wurtzite aluminum nitride, interstitial As atom, neutral, 1 unpaired electron, 1e20 defects/cm³, averaged over directions by HSE06 (partly with r²SCAN force constants) + T-matrix and Boltzmann transport (remark: the same calculation in r2SCAN missed its lab check; leaves out scattering by the defect's spin or reorientation) -> 200 K lattice thermal conductivity 135 W m⁻¹ K⁻¹, 400 K lattice thermal conductivity 82.8 W m⁻¹ K⁻¹, 600 K lattice thermal conductivity 62.7 W m⁻¹ K⁻¹
magnesium oxide (MgO) (space group Fm-3m), interstitial Cu atom, charge +2, 1 unpaired electron, no free-carrier scattering, 1e20 defects/cm³ by HSE06 (partly with r²SCAN force constants) + T-matrix and Boltzmann transport (remark: the same calculation in r2SCAN missed its lab check on dopants that give free carriers; the defect's scattering is probably a little low; leaves out scattering by the defect's spin or reorientation; may not be converged in the phonon mesh; rough, as an atom is too loosely held to be harmonic) -> 200 K lattice thermal conductivity 34.1 W m⁻¹ K⁻¹, 400 K lattice thermal conductivity 23.5 W m⁻¹ K⁻¹, 600 K lattice thermal conductivity 17.0 W m⁻¹ K⁻¹
4H-silicon carbide, interstitial As atom, 4H polytype, neutral, 1 unpaired electron, 1e20 defects/cm³, averaged over directions by PBEsol (partly with r²SCAN force constants) + T-matrix and Boltzmann transport (remark: the same calculation in r2SCAN missed its lab check; leaves out scattering by the defect's spin or reorientation; from a small supercell, whose images affect the defect strongly; rough, as a distortion around the defect is nearly unstable) -> 200 K lattice thermal conductivity 197 W m⁻¹ K⁻¹, 400 K lattice thermal conductivity 96.7 W m⁻¹ K⁻¹, 600 K lattice thermal conductivity 68.8 W m⁻¹ K⁻¹
AlSb (space group F-43m), Mo on Al's site, charge +1, 2 unpaired electrons, no free-carrier scattering, 1e20 defects/cm³ by r²SCAN + T-matrix and Boltzmann transport (remark: this method missed its lab check on dopants that give free carriers; the defect's scattering is probably a little low; leaves out scattering by the defect's spin or reorientation) -> 200 K lattice thermal conductivity 38.6 W m⁻¹ K⁻¹, 400 K lattice thermal conductivity 22.8 W m⁻¹ K⁻¹, 600 K lattice thermal conductivity 16.1 W m⁻¹ K⁻¹
tetragonal rutile tin dioxide, Fe at the Sn position, charge -1, 5 unpaired electrons, no free-carrier scattering, 1e20 defects/cm³, averaged over directions by PBEsol (partly with r²SCAN force constants) + T-matrix and Boltzmann transport (remark: the same calculation in r2SCAN missed its lab check on dopants that give free carriers; the defect's scattering is probably a little low; leaves out scattering by the defect's spin or reorientation) -> 200 K lattice thermal conductivity 56.7 W m⁻¹ K⁻¹, 400 K lattice thermal conductivity 25.4 W m⁻¹ K⁻¹, 600 K lattice thermal conductivity 16.2 W m⁻¹ K⁻¹
zinc-blende ZnSe (space group F-43m), As on Se's site, charge -1, no free-carrier scattering, 1e20 defects/cm³ by HSE06 (partly with r²SCAN force constants) + T-matrix and Boltzmann transport (remark: the same calculation in r2SCAN missed its lab check on dopants that give free carriers; the defect's scattering is probably a little low; the change in the bonds probably reaches beyond the atoms calculated) -> 200 K lattice thermal conductivity 25.9 W m⁻¹ K⁻¹, 400 K lattice thermal conductivity 12.0 W m⁻¹ K⁻¹, 600 K lattice thermal conductivity 7.36 W m⁻¹ K⁻¹
indium gallium zinc oxide (ZnInGaO4) (space group R3m), Fe at the In position, ordered model, charge +1, 4 unpaired electrons, no free-carrier scattering, 1e20 defects/cm³, averaged over directions by PBEsol (partly with r²SCAN force constants) + T-matrix and Boltzmann transport (remark: the same calculation in r2SCAN missed its lab check on dopants that give free carriers; the defect's scattering is probably a little low; leaves out scattering by the defect's spin or reorientation; the change in the bonds probably reaches beyond the atoms calculated; the real, disordered material conducts heat much less well) -> 200 K lattice thermal conductivity 26.6 W m⁻¹ K⁻¹, 400 K lattice thermal conductivity 12.8 W m⁻¹ K⁻¹, 600 K lattice thermal conductivity 8.63 W m⁻¹ K⁻¹
zinc blende gallium arsenide (space group F-43m), Cr at the Ga position, neutral, 3 unpaired electrons, 1e20 defects/cm³ by r²SCAN + T-matrix and Boltzmann transport (remark: this method missed its lab check; leaves out scattering by the defect's spin or reorientation; rough, as its electronic state depends on the k-points) -> 200 K lattice thermal conductivity 22.0 W m⁻¹ K⁻¹, 400 K lattice thermal conductivity 13.9 W m⁻¹ K⁻¹, 600 K lattice thermal conductivity 10.0 W m⁻¹ K⁻¹
zinc telluride (ZnTe) (space group F-43m), B at the Zn position, charge +1, no free-carrier scattering, 1e20 defects/cm³ by HSE06 (partly with r²SCAN force constants) + T-matrix and Boltzmann transport (remark: the same calculation in r2SCAN missed its lab check on dopants that give free carriers; the defect's scattering is probably a little low) -> 200 K lattice thermal conductivity 20.1 W m⁻¹ K⁻¹, 400 K lattice thermal conductivity 10.3 W m⁻¹ K⁻¹, 600 K lattice thermal conductivity 6.56 W m⁻¹ K⁻¹
ZB indium phosphide, interstitial Au atom, charge +1, no free-carrier scattering, 1e20 defects/cm³ by PBEsol (partly with r²SCAN force constants) + T-matrix and Boltzmann transport (remark: the same calculation in r2SCAN missed its lab check on dopants that give free carriers; the defect's scattering is probably a little low; rough, as an atom is too loosely held to be harmonic) -> 200 K lattice thermal conductivity 17.2 W m⁻¹ K⁻¹, 400 K lattice thermal conductivity 10.5 W m⁻¹ K⁻¹, 600 K lattice thermal conductivity 7.66 W m⁻¹ K⁻¹
monoclinic HfO2 (space group P21/c), interstitial Cu, charge +1, no free-carrier scattering, 1e20 defects/cm³, averaged over directions by HSE06 (partly with r²SCAN force constants) + T-matrix and Boltzmann transport (remark: the same calculation in r2SCAN missed its lab check on dopants that give free carriers; the defect's scattering is probably a little low; the host's anharmonic force constants fit less well than usual; rough, as an atom is too loosely held to be harmonic) -> 200 K lattice thermal conductivity 16.9 W m⁻¹ K⁻¹, 400 K lattice thermal conductivity 8.51 W m⁻¹ K⁻¹, 600 K lattice thermal conductivity 5.90 W m⁻¹ K⁻¹
monoclinic zirconia, vacant O lattice site, fourfold O site, neutral, 1e20 defects/cm³, averaged over directions by PBEsol (partly with r²SCAN force constants) + T-matrix and Boltzmann transport (remark: the same calculation in r2SCAN missed its lab check; the host's anharmonic force constants fit less well than usual; a lower structure may have been missed; this charge state may not be the stable one) -> 200 K lattice thermal conductivity 16.3 W m⁻¹ K⁻¹, 400 K lattice thermal conductivity 7.66 W m⁻¹ K⁻¹, 600 K lattice thermal conductivity 5.28 W m⁻¹ K⁻¹
β-gallium oxide, Gd at the Ga position, octahedral Ga site, neutral, 1e20 defects/cm³, averaged over directions by HSE06 (partly with r²SCAN force constants) + T-matrix and Boltzmann transport (remark: the same calculation in r2SCAN missed its lab check) -> 200 K lattice thermal conductivity 18.2 W m⁻¹ K⁻¹, 400 K lattice thermal conductivity 9.37 W m⁻¹ K⁻¹, 600 K lattice thermal conductivity 6.49 W m⁻¹ K⁻¹
bixbyite indium oxide (space group Ia-3), Ba at the In position, S6-symmetric In site, charge -1, no free-carrier scattering, 1e20 defects/cm³ by r²SCAN + T-matrix and Boltzmann transport (remark: this method missed its lab check on dopants that give free carriers; the defect's scattering is probably a little low) -> 200 K lattice thermal conductivity 15.0 W m⁻¹ K⁻¹, 400 K lattice thermal conductivity 7.80 W m⁻¹ K⁻¹, 600 K lattice thermal conductivity 5.52 W m⁻¹ K⁻¹